formula	system	theory	remark	result
gas-phase dissociation HfCl2(OiPr)⁺ → HfCl2 + OiPr⁺ (rearranged)	-	ωB97M-V//ωB97X-D3(BJ)	not checked against measurements	dissociation energy at 0 K 3.78 eV
wurtzite gallium nitride	nitrogen-on-gallium antisite, net spin 0 μB at charge +2 and 1 μB at charge +1, in a metastable form at charge +1	HISS + one-dimensional multiphonon theory with HSE06 coupling	a lower electronic state was found; other routes probably dominate; such values missed their lab check badly, and real capture can be far faster	σn (direct multiphonon, 300 K, q = +2) 5.7e-23 cm²